Within r2SCAN meta-GGA, tetragonal W₂Au (I4/mmm) is found to have an energy of formation of 0.45 eV/atom. Within SOGGA, orthorhombic ordered TiBr₂.₅I₀.₅ (Amm2) (remark: doubtful: it includes the strain energy of another functional's geometry) is found to have an energy of formation of -1.34 eV/atom. tetragonal Hf₂MnIn (P4/mmm) was studied in PET-OMat-S (machine-learned potential), where its energy of formation equals -0.19 eV/atom. Within PET-OMat-S (machine-learned potential), orthorhombic In₅N₂P₃ (Imm2) is found to have an energy of formation of -0.03 eV/atom.